DFT results

Formula & Space group & Method & Hole effective mass (harmonic mean over directions) [m_0] \\
\hline
PbMg₂S₂Se & No. 36 & PBEsol & 0.894 \\